{"formula": "Ru2CoNi2Si10", "sg": "R3m, no. 160", "xc": "MACE-MPA-0 (machine-learned potential)", "shear modulus (VRH average) [GPa]": 25.12, "isotropic Young's modulus in the Voigt–Reuss–Hill (VRH) scheme [GPa]": 71.64, "elastic modulus C11 [GPa]": 189.1, "elastic modulus C12 [GPa]": 136.6, "elastic modulus C13 [GPa]": 142.4, "elastic modulus C33 [GPa]": 243.3}